Computed values

At the a mean-field microkinetic model on rev-vdW-DF2 (worse than guessing on published processes) level, thermal NbSi2 ALD on Si-terminated NbSi2(10-12) with Nb(N(CH3)2)5 as the niobium precursor and Si3H8 as the subsequent co-reactant (doses: 10 Pa for 2 s then 100 Pa for 10 s, with 5 s purges) (remark: this model missed its lab check; growth from the precursor alone may be false; the model has no sink for the precursor's carbon, so any that stays limits growth; saturation is unsure, as dense layers rebuild the surface; no growth of NbSi2, with solid C favoured; that may be false, as this functional puts deposition too far uphill; not yet steady) shows a net Nb growth per cycle at 300 °C of 0.00 atoms/nm², a net Si growth per cycle at 300 °C of 0.0060 atoms/nm², a net Nb growth per cycle at 400 °C of 0.014 atoms/nm² and a net Si growth per cycle at 400 °C of 0.028 atoms/nm².